At the r2SCAN level, BaLa4Ti4O15 [P-3c1] shows an average Bader charge of Ba of 1.56 e, an average Bader charge of La of 2.17 e, an average Bader charge of Ti of 2.31 e and an average Bader charge of O of -1.30 e.
At the r2SCAN level, CsOsRhP2 [I-4m2] shows an average Bader charge of Cs of 0.76 e, an average Bader charge of Os of -0.05 e, an average Bader charge of Rh of -0.15 e and an average Bader charge of P of -0.28 e.
At the r2SCAN level, Y4MgIn3 [I4/mmm, no. 139] shows an average Bader charge of Y of 1.33 e, an average Bader charge of Mg of 0.07 e and an average Bader charge of In of -1.80 e.
At the r2SCAN level, V2Mn2Ga [I4mm, no. 107] shows an average Bader charge of V of 0.59 e, an average Bader charge of Mn of -0.29 e and an average Bader charge of Ga of -0.61 e.
At the r2SCAN level, Li3CuP3 [C2/m, no. 12] shows an average Bader charge of Li of 0.88 e, an average Bader charge of Cu of 0.11 e and an average Bader charge of P of -0.92 e.
At the r2SCAN+rVV10 level, Ba7Al4Sb9 [Pmmn, no. 59] shows an average Bader charge of Ba of 1.32 e, an average Bader charge of Al of 1.59 e and an average Bader charge of Sb of -1.74 e.
According to r2SCAN+rVV10, C12H14Br2CuN2 [P2_1/c, no. 14] has an average Bader charge of N of -1.33 e, an average Bader charge of H of 0.07 e, an average Bader charge of Cu of 0.96 e, an average Bader charge of C of 0.16 e and an average Bader charge of Br of -0.59 e.
At the r2SCAN level, Sr2GaGe [Amm2, no. 38] shows an average Bader charge of Sr of 1.32 e, an average Bader charge of Ga of -1.07 e and an average Bader charge of Ge of -1.56 e.
According to r2SCAN, TaV5 [P6_3/mmc, no. 194] has an average Bader charge of Ta of 0.13 e and an average Bader charge of V of -0.03 e.
At the r2SCAN+rVV10 level, PSe3Cl [P2_1, no. 4] shows an average Bader charge of P of 0.89 e, an average Bader charge of Se of -0.11 e and an average Bader charge of Cl of -0.56 e.
According to r2SCAN, Lu2Mn12P7 [P-6, no. 174] has an average Bader charge of Lu of 1.66 e, an average Bader charge of Mn of 0.57 e and an average Bader charge of P of -1.45 e.
According to r2SCAN, Nb2CoSi2 [C2/m, no. 12] has an average Bader charge of Nb of 1.03 e, an average Bader charge of Co of -0.82 e and an average Bader charge of Si of -0.62 e.